Computed values

compound  system  method  remark  result
Rh–acac bond cleavage in Rh(acac)2 adsorbed on Rh(100) yielding surface-bound Rh(acac) and acac fragments  acac: acetylacetonate  RPBE//rev-vdW-DF2  DFT didn't follow the whole path  E_TS − E_IS, with the adsorbed reactant as initial state 0.43 eV
elementary step CH₃CH₂C* → CH₃CHC* + H* on the Al/Cu-terminated θ-CuAl₂(101) surface  -  RPBE//rev-vdW-DF2  -  E_TS − E_IS, with the adsorbed reactant as initial state 1.15 eV
SiH₄* → SiH₃* + H* on Ni/Si-terminated NiSi(111) with 8.6 preadsorbed CO per nm²  surface cell area 1.16 nm²  RPBE//rev-vdW-DF2  the surface itself rearranges; the layer rearranges into a higher form than its reference, and a lower one may exist; the barrier may be too low, as DFT didn't follow the whole path; the reactant is unbound in this method, so this means little  E_TS − E_IS, with the adsorbed reactant as initial state 1.73 eV
the reaction HI* → H* + I* on Al-terminated γ-TiAl(110) precovered with 7.3 I per nm²  1.37 nm² cell  r2SCAN+rVV10//rev-vdW-DF2  the same calculation in rev-vdW-DF2 missed its lab check on clean surfaces' barriers; the surface itself rearranges; the layer rearranges into a lower form than its reference; the layer has a lower arrangement that the search missed; counts from the reactant's rearranged layer; the search may have missed a lower arrangement of the layer; may include a further rebuilding of the surface; the slab's lower magnetic state isn't used  E_TS − E_IS, with the adsorbed reactant as initial state 0.49 eV
AlH₃(N(CH₃)₃)* → AlH₂(N(CH₃)₃)* + H* on Al-terminated NiAl(100)  -  rev-vdW-DF2  this method missed its lab check  E_TS − E_IS, with the adsorbed reactant as initial state 0.52 eV; transition-state energy referenced to the vapor-phase reactant -2.27 eV
dissociation of adsorbed CHCCHCC into adsorbed CHCCCC and H on the Al/Ru-terminated RuAl(110) surface  -  r2SCAN+rVV10//rev-vdW-DF2  the same calculation in rev-vdW-DF2 missed its lab check; the slab's lower magnetic state isn't used  E_TS − E_IS, with the adsorbed reactant as initial state 1.49 eV
Ti(CH₃)Cl₃(a) → Ti(CH₂)Cl₃(a) + H(a) on Si-terminated C54-TiSi₂(111) with 8.8 atoms/nm² of predeposited Si  surface cell area 1.36 nm²  RPBE//rev-vdW-DF2  only an estimate, as no saddle converged; the reactant is unbound in this method, so this means little  E_TS − E_IS, with the adsorbed reactant as initial state 0.89 eV
SiBr₂Cl(ads) → SiBrCl(ads) + Br(ads) on tetragonal MoSi₂(110) (Mo/Si termination)  -  RPBE//rev-vdW-DF2  -  E_TS − E_IS, with the adsorbed reactant as initial state 0.08 eV
reaction CpH* → (Cp)* + H* on Si-terminated HfSi(210) (axes b < c < a)  -  RPBE//rev-vdW-DF2  the saddle is mainly another motion than the bond's breaking  E_TS − E_IS, with the adsorbed reactant as initial state 0.22 eV; transition-state energy referenced to the vapor-phase reactant 0.31 eV
bond cleavage in N₂O* to yield N₂* and O* on Mo(110) with an acetylacetonate adlayer of 2.3 ligands nm⁻²  1.75 nm² cell, acac: acetylacetonate  r2SCAN+rVV10//rev-vdW-DF2  the same calculation in rev-vdW-DF2 missed its lab check on clean surfaces' barriers; the layer rearranges into a higher form than its reference, and a lower one may exist; an adsorbed state may be short-lived; it may split as it lands; the layer has a lower arrangement that the search missed  E_TS − E_IS, with the adsorbed reactant as initial state 0.05 eV
reaction Si2H6* → 2 SiH3* on Ni-terminated δ-Ni2Si(100) (axes b < a < c) precovered with 5.7 CO per nm²  surface cell area 1.05 nm²  RPBE//rev-vdW-DF2  an adsorbate has partly split; it may split as it lands; the layer rearranges into a higher form than its reference, and a lower one may exist  E_TS − E_IS, with the adsorbed reactant as initial state 0.40 eV
reaction Ni(dmap)2* → Ni(CH3N(CH3)CH2C(CH3)O)(dmap)* + H* on Al-terminated Ni2Al3(10-11)  dmap: 1-dimethylamino-2-propoxide  r2SCAN+rVV10//rev-vdW-DF2  the same calculation in rev-vdW-DF2 missed its lab check  E_TS − E_IS, with the adsorbed reactant as initial state 1.42 eV; transition-state energy referenced to the vapor-phase reactant -4.08 eV
*CH₃CH(CH₃)OH → *CH₃C(CH₃)OH + *H on CO*-precovered Ir(111), 7.8 CO* nm⁻²  surface cell area 1.03 nm²  r2SCAN+rVV10//rev-vdW-DF2  the same calculation in rev-vdW-DF2 missed its lab check on clean surfaces' barriers; the layer rearranges into a higher form than its reference, and a lower one may exist; the barrier may be too high, as the path starts above the reactants' lowest state; the barrier may be too low, as DFT didn't follow the whole path  E_TS − E_IS, with the adsorbed reactant as initial state 0.75 eV
reaction Ru(dmbd)(CO)3* → Ru(dmbd)(CO)2* + CO* on Ru(10-15) precovered with 11.8 H per nm²  1.69 nm² cell, dmbd: 2,3-dimethylbutadiene  r2SCAN+rVV10//rev-vdW-DF2  the same calculation in rev-vdW-DF2 missed its lab check on clean surfaces' barriers; an adsorbed state may be short-lived; it may split as it lands  E_TS − E_IS, with the adsorbed reactant as initial state 0.22 eV
reaction ScCp3* → ScCp2* + (Cp)* on Al/Sc-terminated Al3Sc(111) precovered with 10.3 Sc per nm²  surface cell area 2.03 nm²  optB88-vdW//rev-vdW-DF2  the same calculation in rev-vdW-DF2 missed its lab check on clean surfaces' barriers; an adsorbed state may be short-lived; it may split as it lands; the program warned about an electronic state; only an estimate, as no saddle converged  E_TS − E_IS, with the adsorbed reactant as initial state 0.39 eV
dissociation of adsorbed SiH₂I to adsorbed SiHI and H on Sc/Si-terminated ScSi(010) (unit cell with c < a < b)  -  rev-vdW-DF2  this method missed its lab check; a bond is so stretched that an adsorbate may be little more than its pieces; the barrier may be far too high, as the path may not begin at the reactant's lowest pose; only an estimate, as no saddle converged; a reactant or product has no intact minimum  E_TS − E_IS, with the adsorbed reactant as initial state 0.29 eV
SiF₄* → SiF₃* + F* on Si-terminated Mo₃Si(110) with 14.8 Si/nm² preadsorbed  surface cell area 1.35 nm²  RPBE//rev-vdW-DF2  the layer has a lower arrangement that the search missed; the reactant is unbound in this method, so this means little  E_TS − E_IS, with the adsorbed reactant as initial state 1.45 eV
CHCCH₂O(ads) → CHCCHO(ads) + H(ads) on the Co(0001) surface  -  RPBE//rev-vdW-DF2  -  E_TS − E_IS, with the adsorbed reactant as initial state 0.62 eV
dissociation step *WO(C₆H₆) → *WO + *C₆H₆ on the (110) facet of W  -  r2SCAN+rVV10//rev-vdW-DF2  the same calculation in rev-vdW-DF2 missed its lab check; an adsorbate's ring lies on the surface, and has nearly left its metal  E_TS − E_IS, with the adsorbed reactant as initial state 1.07 eV
the reaction SiIOC(CH3)(CHC(CH3)(O))* → acac* + SiI* on Co/Si-terminated CoSi2(110)  acac: acetylacetonate  r2SCAN+rVV10//rev-vdW-DF2  the same calculation in rev-vdW-DF2 missed its lab check; the saddle has no imaginary mode on a rigid slab; the surface itself rearranges; the barrier may be too low, as DFT didn't follow the whole path  E_TS − E_IS, with the adsorbed reactant as initial state 0.53 eV
CH₂NH₂* dissociating to CHNH₂* + H* on Al/Cu-terminated η2-CuAl(001) (b < c < a)  -  optB88-vdW//rev-vdW-DF2  the same calculation in rev-vdW-DF2 missed its lab check; a much lower path may exist  E_TS − E_IS, with the adsorbed reactant as initial state 1.70 eV
WOCl₄* → WCl₄* + O* on Si-terminated tetragonal WSi₂(112) with 14.5 preadsorbed Si atoms/nm²  surface cell area 1.24 nm²  rev-vdW-DF2  this method missed its lab check on clean surfaces' barriers; the surface itself rearranges; the layer rearranges into a lower form than its reference; the barrier may be too high, as the path starts above the reactants' lowest state; the saddle has no imaginary mode on a rigid slab; the search may have missed a lower arrangement of the layer; further bonds break past the saddle  E_TS − E_IS, with the adsorbed reactant as initial state 0.56 eV
reaction AlH3(N(CH3)3)* → AlH2(N(CH3)3)* + H* on Al/Co-terminated CoAl(110) precovered with 3.3 CH2CHCH2 per nm²  surface cell area 0.91 nm²  optB88-vdW//rev-vdW-DF2  the same calculation in rev-vdW-DF2 missed its lab check on clean surfaces' barriers  E_TS − E_IS, with the adsorbed reactant as initial state 0.28 eV; transition-state energy referenced to the vapor-phase reactant -2.38 eV; transition-state energy relative to that on the clean surface, both referenced to the gas phase 0.86 eV
AlH(CH₃)₂Cl* → Al(CH₃)₂Cl* + H* on the Al-terminated Al₃Ta(110) surface  -  rev-vdW-DF2  this method missed its lab check  E_TS − E_IS, with the adsorbed reactant as initial state 0.38 eV